At the HSE06 ΔSCF on r²SCAN geometries level, a defect pair of Li in an interstitial position and La incorporated on the Hf sublattice in m-hafnia (charge 0, atom: Hf with 7 O at 2.00 to 2.40 Å and 1 Li at 2.50 Å, 2.5 Å from the defect) (remark: such values missed their lab check, which had only other elements; the frozen core may make Hf's shifts 10 to 20% too large) shows a Hf 4f binding energy shift with respect to the pristine bulk of -0.10 eV.
According to PBEsol ΔSCF on HSE06 geometries, a Hf atom (bonded to 6 O at 2.01 to 2.23 Å; 2.3 Å from the defect's centre; 0.4 Å into the amorphous HfO2 from the interface) at an O vacancy (charge 0; 0.9 Å into the amorphous InGaZnO4 from the interface) in a stack of HfO$_2$ on InGaZnO$_4$ (both amorphous) (remark: atoms' shifts narrowly missed their lab check; one small model of the interface; the frozen core made Hf's shifts 21% too large in test molecules) has a ΔE$_B$(Hf 4f) referenced to the average line position inside the a-HfO$_2$ layer without the defect of -0.17 eV, an initial-state part of ΔE$_B$(Hf 4f) w.r.t. the mean E$_B$ of interior sites in amorphous HfO$_2$ with the defect absent of -0.06 eV and a core-hole relaxation contribution to the Hf 4f chemical shift vs. the defect-free a-HfO$_2$ interior average of -0.11 eV.
According to HSE06 ΔSCF, a Hf atom (bonded to 6 O at 2.10 to 2.60 Å and 1 Hf at 3.56 Å; 1.8 Å from the defect's centre; 6.4 Å into the monoclinic HfO2 from the other interface) at an O vacancy (charge -2; 5.9 Å into the monoclinic HfO2 from the interface) in a stack of (001)-oriented monoclinic HfO$_2$ on amorphous SiO$_2$ (remark: atoms' shifts narrowly missed their lab check; one small model of the interface; the frozen core made Hf's shifts 21% too large in test molecules) has a Hf 4f binding energy shift with respect to the average peak position within the monoclinic HfO$_2$ without the defect of -2.11 eV.
According to HSE06 ΔSCF, a Hf atom (bonded to 1 H at 1.96 Å and 6 O at 1.97 to 2.80 Å; bonded to the added H; 1.3 Å into the orthorhombic Hf0.5Zr0.5O2 from the interface) at an O vacancy with added 2 H (charge 0; 0.3 Å into the amorphous SiO2 from the interface) in a stack of orthorhombic Hf0.5Zr0.5O2(100) on amorphous SiO2 (remark: atoms' shifts narrowly missed their lab check; one small model of the interface; the alloy is an ordered stand-in; atoms move off their sites; the frozen core made Hf's shifts 21% too large in test molecules) has a Hf 4f BE shift vs. the same atom without the defect of -0.19 eV.